Simulation summary

formula	case	functional	remark	result
bare monoclinic HfO2(-111)	surface O atom (bonded to 2 Hf, and to Nb of the adsorbate; 0.2 Å above the adsorbate-free surface's top heavy atom) beside reacted NbCl5 (split into Cl4Nb (on Hf and O) and Cl (on Hf)), coverage 0.76 per nm²	r2SCAN ΔSCF on r2SCAN+rVV10 geometries	its lab check passed, but had no case like this; other products may be lower	O 1s core-level binding energy (CLBE, from the surface's pre-adsorption vacuum level, aligned to one measured peak) 536.15 eV; O 1s binding energy shift relative to the substrate peak 0.66 eV; O 1s BE shift from the substrate line (initial-state part only) 0.96 eV; final-state contribution to the O 1s core-level shift relative to the substrate peak -0.30 eV
F-terminated amorphous SiO2 (4.1 F nm⁻²)	O atom (bonded to H and P; donating an H bond to O) of intact adsorbed BuPO3H2, adsorption density 0.69 nm⁻²	HSE06 ΔSCF on r2SCAN+rVV10 geometries	its lab check passed, but had no case like this; one small patch, and a learned potential made the glass; the surface is metastable, as it has a lower form	O 1s core-level binding energy (CLBE, from the surface's pre-adsorption vacuum level, aligned to one measured peak) 539.83 eV; O 1s binding energy shift relative to the substrate peak 1.03 eV
hydroxylated monoclinic ZrO2(-111) surface (4.5 bridging OH/nm²)	surface O atom (bonded to 2 H and Zr; donating an H bond to I; 1.0 Å above the adsorbate-free surface's top heavy atom) beside reacted HI (split into I (on Zr) and H (on O)), adsorption density 0.75 nm⁻²	r2SCAN ΔSCF on r2SCAN+rVV10 geometries	its lab check passed, but had no case like this; other products may be lower	O 1s core-level binding energy (CLBE, from the surface's pre-adsorption vacuum level, aligned to one measured peak) 538.30 eV; O 1s binding energy shift relative to the substrate peak 3.64 eV; O 1s BE shift from the substrate line (initial-state part only) 1.78 eV; final-state contribution to the O 1s core-level shift relative to the substrate peak 1.86 eV
hydroxylated (0001) slab of hexagonal La2O3 (OH coverage: 10.0 nm⁻²)	O atom (bonded to C; accepting 3 H bonds from O) of intact adsorbed hexafluoroacetylacetone (enol), adsorption density 0.83 nm⁻²	PBEsol ΔSCF on r2SCAN+rVV10 geometries	its lab check passed, but had no case like this; one of several forms of this termination; the surface is metastable, as it has a lower form; a bond of the surface opens; a little less sure, as it converged slowly	O 1s core-level binding energy (CLBE, from the surface's pre-adsorption vacuum level, aligned to one measured peak) 534.78 eV
bare anatase TiO2(101)	surface O atom (bonded to 2 Ti, and to Mo of the adsorbate; 0.1 Å above the adsorbate-free surface's top heavy atom) beside intact adsorbed MoOCl4, coverage 0.86 per nm²	r2SCAN ΔSCF on r2SCAN+rVV10 geometries	its lab check passed, but had no case like this; partly dissociated, with a bond stretched by over 18%; at best metastable, as a reacted form is lower	O 1s core-level binding energy (CLBE, from the surface's pre-adsorption vacuum level, aligned to one measured peak) 536.45 eV; O 1s binding energy shift relative to the substrate peak 0.87 eV; O 1s BE shift from the substrate line (initial-state part only) 0.86 eV; final-state contribution to the O 1s core-level shift relative to the substrate peak 0.01 eV
hydroxylated MgO(111) surface with 13.1 bridging OH groups per nm²	surface O atom (bonded to 3 Mg, and to W of the adsorbate; 0.4 Å above the adsorbate-free surface's top heavy atom) beside intact adsorbed WF6, adsorption density 1.09 nm⁻²	r2SCAN ΔSCF on r2SCAN+rVV10 geometries	its lab check passed, but had no case like this; at best metastable, as a reacted form is lower; a bond of the surface opens	O 1s core-level binding energy (CLBE, from the surface's pre-adsorption vacuum level, aligned to one measured peak) 533.79 eV; O 1s binding energy shift relative to the substrate peak 1.56 eV; O 1s BE shift from the substrate line (initial-state part only) 2.15 eV; final-state contribution to the O 1s core-level shift relative to the substrate peak -0.59 eV
pristine (001) facet of C54-type TiSi2	O atom (in C3CoO3; bonded to C, and to Ti of the surface; O-C 1.23 Å, O-surface Ti 2.11 Å) of reacted Co(CO)3(NO) (split into C3CoO3 (on Si and Ti), N (on Si and Ti) and O (on Si and Ti)), adsorption density 0.64 nm⁻²	RPBE ΔSCF on r2SCAN+rVV10 geometries	its lab check passed, but had no case like this; the thin slab distorts; the surface is metastable, as it has a lower form; other products may be lower	BE(O 1s) relative to the Fermi edge with single-line experimental calibration 531.87 eV
hydroxylated (0001) surface of wurtzite ZnO with 5.6 bridging OH groups per nm²	O atom (bonded to C, and to Zn of the surface; accepting an H bond from O) of intact adsorbed CO, adsorption density 0.92 nm⁻²	r2SCAN ΔSCF on r2SCAN+rVV10 geometries	the slab has an unscreened polarization field; the slab's own field lowers the top's lines by roughly 0.2 eV against the substrate's; a bond of the surface opens	O 1s core-level binding energy (CLBE, from the surface's pre-adsorption vacuum level, aligned to one measured peak) 534.31 eV; O 1s binding energy shift relative to the substrate peak 1.03 eV; O 1s BE shift from the substrate line (initial-state part only) 0.31 eV
(110) surface of GaAs with one OH group bound to each outermost gallium atom and one hydrogen atom to each outermost arsenic atom	surface O atom (bonded to Ga, and to Si of the adsorbate; 0.1 Å below the adsorbate-free surface's top heavy atom) beside the adsorbed product of the step O-H* + SiH3(NiPr2) → O-SiH3* + HNiPr2, adsorption density 0.74 nm⁻²	r2SCAN ΔSCF on r2SCAN+rVV10 geometries	its lab check passed, but had no case like this; the surface is metastable, as it has a lower form; the product may have lower forms	O 1s core-level binding energy (CLBE, from the surface's pre-adsorption vacuum level, aligned to one measured peak) 535.38 eV
pristine GaN(10-10)	O atom (bonded to H and O, and to Ga of the surface) of intact adsorbed H2O2, adsorption density 1.01 nm⁻²	PBEsol ΔSCF on r2SCAN+rVV10 geometries	its lab check passed, but had no case like this; at best metastable, as a reacted form is lower; less sure, as electrons probably drifted into a level that the hole pulls down	O 1s core-level binding energy (CLBE, from the surface's pre-adsorption vacuum level, aligned to one measured peak) 539.64 eV
hydroxylated α-Al2O3(0001), with 15.3 bridging OH per nm²	surface O atom (bonded to 2 Al, and to Si of the adsorbate; level with the adsorbate-free surface's top heavy atom; one of 2 alike) beside the adsorbed product of the step O-H* + O-SiCl3* → (O)2SiCl2* + HCl (earlier: SiCl4 binds at O-H and loses Cl as HCl), coverage 0.73 per nm²	HSE06 ΔSCF on r2SCAN+rVV10 geometries	its lab check passed, but had no case like this; the product may have lower forms	O 1s core-level binding energy (CLBE, from the surface's pre-adsorption vacuum level, aligned to one measured peak) 534.86 eV; O 1s binding energy shift relative to the substrate peak 0.71 eV
bare Cu(111) slab	O atom (in ClO2W; bonded to W, and to Cu of the surface; one of 2 alike) of reacted WO2Cl2 (split into ClO2W (on Cu) and Cl (on Cu)), adsorption density 1.14 nm⁻²	r2SCAN ΔSCF on r2SCAN+rVV10 geometries	its lab check passed, but had no case like this; other products may be lower	BE(O 1s) relative to the Fermi edge with single-line experimental calibration 530.21 eV